{"formula": "Rh2P (110) covered by Nb5B6 (010)", "xc": "r2SCAN+rVV10", "work of separation [J/m^2]": 4.23, "minimum atom–atom distance between film and substrate [Å]": 2.21, "ΔΦ (Nb5B6 relative to Rh2P) [eV]": -1.05}